DFT results

Q: What does r²SCAN+rVV10 give for the (010) facet of Ge2Bi2Se5 in Cm (11.5 Å thick layer)?
A: The ionization energy is 4.79 eV.

Q: What does rev-vdW-DF2 give for the (010) surface of Sr2PdAuIn4 in Amm2 (9.1 Å film) (remark: doubtful)?
A: The density of electronic states g(E) within roughly 0.2 eV on either side of the Fermi level is 0.615 states/eV per atom.

Q: What does HSE06 give for Sb-site As (next to 3 Al and 1 Ga) in ordered Ga0.25Al0.75Sb in Pmm2 (1 of 16 replaced)?
A: The ΔE_sub is -0.44 eV.

Task: estimate the SevenNet-l3i5+D3(BJ) (machine-learned potential) result for Se-site S (site 3 of 4) in RbSb2Se4 in P-1 (1 of 24 replaced) (remark: doubtful: it relaxed to a cell whose proportions differ from the given one's by over 8%).
Answer: ΔE_sub -0.25 eV

Task: estimate the HSE06 result for Y3As2PO12 in C222.
Answer: avg. distance from As to its 4 NNs 1.679 Å

Task: estimate the PET-OMat-S (machine-learned potential) result for LaMn2SiN in Cmcm (remark: not the ground state).
Answer: shear modulus (VRH average) 67.82 GPa, polycrystalline Young's modulus (Hill) 176.2 GPa, Poisson's ratio ν_H in the Hill approximation 0.299, polycrystalline longitudinal sound velocity 6.007 km s⁻¹, transverse wave speed c_T in a polycrystalline solid 3.215 km s⁻¹ and θ_D^el 436.2 K

Task: estimate the HSE06+D3(BJ) result for a neutral native I interstitial in NbVI6 in P-31m (24-atom simulation cell).
Answer: net magnetic moment of the simulation cell (spin only) 7 μ_B and maximum local spin moment 2.616 μ_B

Q: What does r2SCAN give for the (001) facet of Ti6Ru5Ir in Immm (19.4 Å thick layer)?
A: The mean NN distance is 2.609 Å, the film thickness measured between the outermost atomic centers is 17.50 Å and the minimum interatomic distance is 2.482 Å.

Task: estimate the r²SCAN+SOC result for Ga-site Pb in niobium gallium carbide in R-3m (1 of 7 replaced).
Answer: density of electronic states g(E) within roughly 0.4 eV on either side of the Fermi level 0.479 states/eV per atom

Task: estimate the PBEsol result for Be3Zn4Te7 in R3m.
Answer: computed maximum gap around the Fermi energy 1.637 eV and computed E_gap (HOMO-LUMO) 1.637 eV

Task: estimate the OFR2 result for a neutral native As interstitial in arsenic(II) sulfide in P212121 (32-atom simulation cell).
Answer: computed maximum gap around the Fermi energy 0.593 eV and computed E_gap (HOMO-LUMO) 0.421 eV
In the lab, undoped AsS (realgar, P21/c) shows an optical gap of 2.4 eV (photoconductivity).

Q: What does r2SCAN give for ordered Hf0.5Ti0.5Al1.875Ga0.125 in P1 (dopant pair: middle)?
A: The shortest Ga···Ga pair distance d_min is 4.486 Å.